Simulation summary

Calculations on Sc<sub>3</sub>Al<sub>3</sub>WO<sub>12</sub> in #146 with r2SCAN yield a formation energy per atom of -3.3 eV atom⁻¹.

Calculations on SiBi<sub>4</sub>Te<sub>7</sub> in #164 (under biaxial strain of -0.75% in the (0001) plane) with EV93 yield a computed band gap E<sub>g</sub> of 0.8 eV.

Calculations on K2Sn4SeS7 in P1 (+3% biaxial strain in the (010) plane) with HSE06 yield a cell parameter a of 6.523 Å, a cell parameter along the b axis of 7.258 Å, a unit-cell parameter c of 10.12 Å, a theoretical density of 3.130 g/cc, a ⟨d<sub>NN</sub>⟩ of 2.526 Å and a minimum first-shell coordination distance d<sub>min</sub> of K of 3.242 Å.

With MACE-MPA-0 (machine-learned potential), we obtain for Mg<sub>6</sub>ZnAl in #38 an energy per atom referenced to the P4/mmm atomic arrangement of 0.034 meV/atom.